[SevenNet-0 (machine-learned potential)] TlMgSbBr6 in P312, at 0.5 GPa: V/N = 35.3 Å^3/atom
[PET-OMat-S (machine-learned potential)] Mg3Hg3Se5Te in P3m1: V/N = 29.8 Å^3/atom